[r2SCAN+U+rVV10] monoclinic MnIBr₄ [C2/c, No. 15]: layer-to-layer distance in the crystal = 8.01 Å, closest interlayer contact distance = 3.68 Å
[r2SCAN] ScFe4Si2 [Pnnm], (010) surface, ending in Fe over Fe and Si: electron work function = 4.19 eV
[DD-RSH-CAM] o-hafnia [Pca2₁, No. 29], Niᵢ: charge-state transition level (1-/2-) referenced to the VBM = 6.38 eV, charge-state transition level (1-/2-) under the CBM = 0.80 eV
[HSE06] monoclinic BaSrTiSe₄(001) surface [P2₁/m, No. 11], Ba-terminated, with Se beneath, from the bulk band edges: ionisation energy = 4.23 eV
[HSE06] cassiterite (tin dioxide), Al_Sn-N_O complex (remark: N_O(+4) may not be converged; the host may rearrange around N_O(+4)): binding energy for (Al_Sn–N_O)⁴⁺ formed from Al_Sn⁰ + N_O⁴⁺ (positive means attraction) = 4.49 eV
[r2SCAN with HSE06 band edges] Mg6SnO8 [Fm-3m], Mg on Sn's site, in the growth that favours it most (remark: further charges may be stable; The perfect crystal gains by a distortion that a defect or a carrier set off in another calculation, so it is probably unstable at 0 K, and these numbers are for the undistorted form): formation energy at the VBM for charge state -1 = 4.01 eV, formation energy at the VBM for charge state -2 = 6.60 eV
[HSE06] tetragonal RaAu₂F₁₂ [P-4m2, No. 115]: calculated single-layer band gap = 4.46 eV
[r2SCAN+rVV10] tetragonal PuSnOSe₂ [P4/nmm, No. 129]: magnitude of m_s(Pu) with SOC = 3.93 μ_B, spin contribution to the total magnetic moment with SOC = 4.39 μB per formula unit